{"compound": "CdMg3O4", "space_group": "Pmn2_1", "method": "r2SCAN+rVV10", "volume [Å³/atom]": 13}
{"compound": "Ba4UN4", "space_group": "C2/m", "system": "(20-3) surface", "method": "DFT (r2SCAN)", "work function [eV]": 2.3}
{"compound": "Cu3As", "space_group": "Pm-3m", "method": "DFT (r2SCAN)", "theoretical band gap [eV]": 0.0}
{"compound": "ZrDy2S5", "space_group": "Pnma", "system": "(001) surface plane", "method": "DFT (r2SCAN)", "remark": "4f levels left out", "ionization potential [eV]": 6.4}
{"compound": "Cu4Pd8Sr", "space_group": "I4/mmm", "method": "DFT (r2SCAN)", "formation energy [eV/atom]": -0.2}
{"compound": "GaMg2LiSe4", "space_group": "Pmn2_1", "system": "temperature: 900, bands: hse06, carriers: holes, doping: 19", "method": "perturbation theory (r2SCAN)", "electronic permittivity, as AMSET was given it": 4.7}
{"compound": "Sn4PbTe5", "space_group": "I4/mmm", "method": "r2SCAN+rVV10", "remark": "without spin-orbit coupling", "theoretical band gap [eV]": 0.2}
{"compound": "AlY3O6", "space_group": "Cmc2_1", "method": "r2SCANh", "theoretical least direct gap [eV]": 6.10, "theoretical band gap with spin-orbit coupling [eV]": 5.96, "density [g/cm³]": 4.99, "energy above competing phases [meV/atom]": 17}